formula	theory	remark	energy barrier for Pd interstitial or interstitialcy migration along [001] [eV]	energy barrier for Pd interstitial or interstitialcy migration along [13̄0] [eV]
intergranular diffusion of Pd along the Σ5 (310)[001] symmetrical tilt boundary in fcc Au	r²SCAN	this method missed its lab check; may depend on the cell's width	0.48	0.48